Computed values

When cubic ZrN(100) covered by fcc Cu(100) is calculated with r²SCAN+rVV10, the work of separation W_sep is 2.18 J m⁻², the shortest interatomic distance across the interface is 2.14 Å and the CPD is 2.51 eV.
We ran r²SCAN+rVV10 on tetragonal Ba3SiO5(001) covered by tetragonal Ba2HfS4(001) and found that its work of separation W_sep is 0.751 J m⁻², its shortest interatomic distance across the interface is 2.39 Å and its interface dipole (ID) is 1.73 eV.